{"formula": "low-density a-InGaZnO₄ (ρ = 4.75 g/cm³)", "case": "O atom (bonded to 3 In and 1 Zn; 3.19 Å from the defect) at interstitial H (charge -1; as a hydroxyl; nearest metals In at 2.7 Å, In at 2.8 Å, In at 2.8 Å, Ga at 2.8 Å and Ga at 2.9 Å)", "xc": "r2SCAN", "remark": "such values missed their lab check; a learned potential made the glass; it may ionize in a larger cell; metals trap two of the electrons, and in HSE06 such forms are almost never as stable as charge +1; includes a lasting rearrangement of the glass", "¹⁷O quadrupolar coupling constant C_Q [MHz]": 2.68, "electric field gradient asymmetry parameter": 0.39}